Calculated properties

According to RPBE + harmonic transition-state theory on rescaled r2SCAN geometries and vibrations, an excess hydrogen atom in a-W2N (ensemble average over cells, tunneling effects ignored) (remark: not checked against measurements; the glass itself settled at a site, which makes this unsure; for H in metallic glasses such barriers are mostly above the measured ones; a learned potential made the glass; may be off by several orders of magnitude) has a decimal logarithm of diffusivity D in m²·s⁻¹ at T = 25 °C of -23.7, a decimal logarithm of diffusivity D in m²·s⁻¹ at T = 100 °C of -20.2 and a decimal logarithm of diffusivity D in m²·s⁻¹ at T = 400 °C of -14.0.

At the DFT-r2SCAN level, oxygen vacancy in amorphous In–Ga–Zn–O (In:Ga:Zn = 3:2:1) (sample #3 (174 atoms), Fermi level at the CBM, relative to ½O2) (remark: a learned potential made the glass; not checked against measurements; corrected for the glass's own relaxation) shows a combined formation (lowest) and long-range migration energy, E_f + E_b, in the +2 charge state of 2.73 eV.

At the RPBE//rev-vdW-DF2 level, the reaction Rh(C2H4)2(acac)* → Rh(C2H4)2* + acac* on Rh(211) (acac: acetylacetonate) shows an activation energy from the adsorbed reactant of 0.17 eV and an energy of the activated complex relative to the reactant in the gas phase of 0.13 eV.

According to optB88-vdW//rev-vdW-DF2, the bond scission of adsorbed C2H4 that gives CH2CH* and H* on ruthenium (10-11) (remark: the same calculation in rev-vdW-DF2 missed its lab check) has an activation energy from the adsorbed reactant of 0.41 eV and an energy of the activated complex relative to the reactant in the gas phase of -1.10 eV.